With LAK, we obtain for the (11-20) surface of GaAlP2 [P3m1] (9.7 Å film) an ionisation energy of 6.01 eV.
Calculations on the (010) surface of NaCoF4 [Cmmm] (14.2 Å film) with PBEsol yield an ionisation energy of 7.17 eV.
Calculations on a nanosheet of Ga₂TeSe [P3m1, #156] (2 ML) with HSE06@PBE yield an ionisation energy of 5.29 eV.
Calculations on the (112̄0) facet of HgZnO₂ [P3m1, #156] (6.7 Å thick film) with PBEsol yield an ionisation energy of 6.23 eV.
With LDA, we obtain for the (112̄0) facet of GaAl₂As₃ [P3m1, #156] (8.0 Å thick film) an ionisation energy of 5.43 eV.
Calculations on the (112̄0) facet of Ga₅PAs₄ [R3m, #160] (4.0 Å thick film) with PBE yield an ionisation energy of 5.29 eV.
Calculations on the (110) facet of KNaGeF₆ [F4̄3m, #216] (8.8 Å thick film) with revPBE+D3(BJ) yield an ionisation energy of 8.25 eV.
Calculations on the (010) facet of lanthanum yttrium oxide [P2₁/m, #11] (7.5 Å thick film) with LDA yield an ionisation energy of 4.52 eV.
Calculations on a nanosheet of arsenic [Cmce, #64] (layer count 1) with LDA yield an ionisation energy of 4.39 eV.
With WC, we obtain for the (110) facet of half-Heusler lithium zinc phosphide (6.1 Å thick film) an ionisation energy of 4.13 eV.
With r2SCAN, we obtain for the (001) facet of LuAgSe₂ [P2₁2₁2₁, #19] (13.4 Å thick film) an ionisation energy of 6.15 eV.
With PBEsol, we obtain for a neutral Te vacancy (next to 2 Bi and 1 Sb) in a sheet of BiSbSeTe2 (20-atom cell) an ionisation energy of 4.79 eV.
With HSE06@PBE, we obtain for a nanosheet of antimony telluride an ionisation energy of 4.95 eV.
With revPBE+D3(BJ), we obtain for the (112̄0) facet of CdZnSe₂ [R3m, #160] (4.2 Å thick film) an ionisation energy of 5.72 eV.
Calculations on a nanosheet of Cr₂I₂ClBr₃ with MS2 (remark: doubtful) yield an ionisation energy of 6.68 eV.
With PBE+D3(BJ), we obtain for a nanosheet of Ti₂CO₂ [I4̄m2, #119] (layer count 1) an ionisation energy of 6.83 eV.
Calculations on a nanosheet of 3R-molybdenum diselenide (4 ML) with LDA (remark: doubtful) yield an ionisation energy of 5.26 eV.
Calculations on the (010) facet of hafnium titanate [P2₁/m, #11] (5.5 Å thick film) with PBE (remark: doubtful: the cell's symmetry or starting geometry may have kept it from a lower structure) yield an ionisation energy of 7.31 eV.
With LDA, we obtain for the (112̄0) facet of AuInTe₂ [P3m1, #156] (9.1 Å thick film) an ionisation energy of 5.28 eV.
Calculations on a nanosheet of In₄Te₂SeS [Pm, #6] (layer count 1) with PBEsol+D3(BJ) (remark: doubtful) yield an ionisation energy of 5.20 eV.
Calculations on the (0001) facet of NaMo₃Se₃ [P6₃/m, #176] (4.5 Å thick film) with PBE yield an ionisation energy of 4.27 eV.
With r2SCAN, we obtain for the (100) facet of TiVO₄ [Pmn2₁, #31] (4.4 Å thick film) an ionisation energy of 5.73 eV.
Calculations on a sheet of Hf2SSe3 [Pm] (1 layer) with rev-vdW-DF2 yield an ionisation energy of 5.77 eV.
Calculations on the (11-20) surface of CdSnTe3 [R3m] (8.7 Å film) with LDA yield an ionisation energy of 5.00 eV.
Calculations on the (110) facet of zinc-blende aluminum arsenide (4.1 Å thick film) with HSE06@PBE yield an ionisation energy of 6.07 eV. As measured, AlAs (F-43m) has an ionisation energy of 6 eV.
With PBEsol, we obtain for the (100) facet of TlSe-type thallium indium disulfide (15.5 Å thick film) an ionisation energy of 5.69 eV.
With PBE, we obtain for a nanosheet of InSb₃Se₂STe₃ (remark: doubtful) an ionisation energy of 5.33 eV.
Calculations on the (001) facet of RuIn₃ [P4₂/mnm, #136] (3.6 Å thick film) with PBE yield an ionisation energy of 4.05 eV.
With revPBE+D3(BJ), we obtain for a nanosheet of beta-gallium(II) sulfide (4 ML) an ionisation energy of 5.65 eV. When GaS (P63/mmc) is measured, the ionisation energy is 6.5 eV.
Calculations on a sheet of HfSSe [P3m1] (5 layers) with LDA (remark: doubtful) yield an ionisation energy of 6.03 eV.
With rev-vdW-DF2, we obtain for a nanosheet of boron phosphide [P6₃/mmc, #194] (3 ML) an ionisation energy of 5.32 eV.
Calculations on a sheet of SnBiSbTe4 with PBE yield an ionisation energy of 5.05 eV.